C15 MgZn2 (Fd-3m) was studied in DFT-PBE, where its lowest optical phonon at the zone centre (negative if imaginary) equals 70.00 cm⁻¹.